AuCu3 [P63/mmc] was studied in LAK, where its density of states within about 0.2 eV of the Fermi energy equals 0.311 states/eV per atom.